First-principles data

compound; system; functional; remark; formation energy relative to the unstrained crystal at -1.5% hydrostatic volume strain, defect charge 0 [meV]; formation energy relative to the unstrained crystal at +1.5% hydrostatic volume strain, defect charge 0 [meV]; ΔE_form (-2% biaxial strain, (001) plane, q = 0) [meV]; ΔE_form (+2% biaxial strain, (001) plane, q = 0) [meV]; E_form(ε = -1%) − E_form(ε = 0), uniaxial σ ∥ [100], q = 0, lowest-energy orientation [meV]; E_form(ε = +1%) − E_form(ε = 0), uniaxial σ ∥ [100], q = 0, lowest-energy orientation [meV]
w-aluminium nitride; Mg_Al-v_Al, most favourable atomic arrangement for each defect charge; HSE; "the spin is unsure; not checked against measurements"; 209; -221; 426; -541; 79; -95